Crystal; Symmetry; System; experiment; Theory; Result
marcasite-type RuAs2; -; (0 1 0) surface, 9.3 Å thick layer; bulk RuAs2 (Pnnm): optical gap 0.8 eV (powder, 295 K, approximate, diffuse reflectance); PBEsol; computed E_g 0.00 eV
Ge2TeSe; Pmc21; sheet, 1 layer; -; rev-vdW-DF2; computed direct band gap 0.871 eV